First-principles data

When SiH3(NMe2) adsorbed on Si(100)-(2×1), with one NH2 and one H on each dimer, and every NH2 on the same side of the row (molecular adsorbate, areal density 0.85 nm⁻²) is calculated with r2SCAN+rVV10, the shortest nonbonded distance from adsorbate H to surface H is 2.07 Å, the largest change in Si-H bond length on adsorption is 0.018 Å and the largest change in Si-N bond length on adsorption is -0.010 Å.